DFT results

## hydrogen interstitial near the heterointerface of an amorphous Y2O3 film on amorphous SiO2, 5.6 Å into the amorphous Y2O3 from interface 2, bonded to 1 O + 1 Y at charge +1, bonded to 4 Y at charge -2
HSE06 hybrid DFT results
remark: one site in one model; one charge is only metastable; the glass itself may hold the carrier; its depth differs with its charge; this method missed its lab check
Fermi level above the amorphous Y2O3 VBM at which charge states -1 and -2 have equal formation energy: 5.39 eV
CTL (-1/-2) depth below the a-Y2O3 CBM: -0.24 eV
Fermi level above the amorphous SiO2 VBM at which charge states -1 and -2 have equal formation energy: 7.06 eV
CTL (-1/-2) depth below the a-SiO2 CBM: 0.41 eV